DFT results

gas-phase abstraction Si(CH3)3(N(CH3)2) + NH2 → Si(CH2)(CH3)2(N(CH3)2) + NH3 | ωB97X-D3(BJ) | R_C–H (reacting bond in reactant 1) 1.10 Å | Mayer bond order of the first reactant's reacting carbon–hydrogen bond 0.92 | Hirshfeld partial charge on C at the reaction center of the first reactant -0.24 e
clean (111)-oriented Cu2O surface, Cl atom (in C3H7Cl2Si; bonded to Si) of reacted Si(nPr)Cl3 (split into C3H7Cl2Si (on Cu and O) and Cl (on Cu)), adsorbed at a surface density of 0.81 × 10¹⁴ per cm² | HSE06 ΔSCF on r2SCAN+rVV10 geometries (remark: its lab check passed, but had no case like this; another termination may be more stable; the surface is metastable, as it has a lower form; includes a rearrangement of the slab; other products may be lower) | Cl 2p3/2 core-level binding energy (CLBE, from the surface's pre-adsorption vacuum level, aligned to one measured peak) 205.33 eV